Computed values

compound & case & functional & remark & result \\
\hline
heavily sulfur-doped AlSb (F-43m, 1.1×10²¹ dopant atoms/cm³ on 6.25% of the antimony sites) & regular array of uncharged dopant atoms, r2SCAN+rVV10-optimized cell of the undoped host, spin-orbit effects omitted & TASK on r2SCAN geometries & not checked against measurements; one dopant per cell can't show mixed charge states; dopant states pin the Fermi level, so the carrier count is an estimate & number of free electrons per dopant atom 0.89 \\
P-4m2 phase of InAlP$_{2}$ in which silicon substitutes for 12.5% of the aluminum atoms (1.4×10²¹ dopants per cm³) & long-range-ordered alloy, regularly spaced neutral dopants, constrained to the pristine r2SCAN cell, no SO coupling & LAK on r2SCAN geometries & not checked against measurements & number of free electrons per dopant atom 1 \\
2H-stacked WSe$_{2}$ (P63/mmc) in which bromine substitutes for 2.08% of the selenium atoms (impurity density 6.7×10²⁰ cm⁻³) & layered bulk, neutral dopants in a periodic supercell, undoped r2SCAN+rVV10 lattice parameters, without SOC & TASK on r2SCAN+rVV10 geometries & not checked against measurements; one dopant per cell can't show mixed charge states & number of free electrons per dopant atom 1 \\
Ge-doped ZnO (P63mc, 2.78% of Zn sites substituted, 1.2×10²¹ cm⁻³) & neutral dopants in a periodic supercell, lattice constants fixed at the undoped r2SCAN values, 3m site symmetry, without SOC & TASK on r2SCAN geometries & not checked against measurements; another form is close in energy, and other methods may prefer it & number of free electrons per dopant atom 2 \\
Ta-doped anatase TiO$_{2}$ (I41/amd) with 1.56% of the Ti sites substituted (4.6×10²⁰ cm⁻³) & periodically doped with neutral impurities, r2SCAN cell parameters from before doping, excluding SOC & LAK on r2SCAN geometries & not checked against measurements & number of free electrons per dopant atom 1 \\
Lu-substituted InGaZnO$_{4}$ (R3m, 11.1% of the Zn sublattice, 1.4×10²¹ cm⁻³) & host crystal with unmixed Ga and Zn layers at its undoped r2SCAN lattice constants, regularly spaced neutral dopants, without spin-orbit effects & TASK on r2SCAN geometries & not checked against measurements & number of free electrons per dopant atom 1 \\
Sn-doped InN (P63mc, 6.25% of In sites substituted, 2.0×10²¹ cm⁻³) & periodically doped with neutral impurities, r2SCAN cell parameters from before doping, excluding SOC & HSE06 on r2SCAN geometries & not checked against measurements & number of free electrons per dopant atom 1; calculated host bandgap before doping 0.668 eV \\
InGaZnO4 (R3m) with I on 2.78% of the O sites (1.4×10²¹ cm⁻³) & crystal with Ga and Zn in separate layers, periodic array of neutral dopants, site beside 1 Ga and 3 Zn, at the undoped r2SCAN lattice, no spin-orbit coupling & r²SCAN & not checked against measurements & number of free electrons per dopant atom 1 \\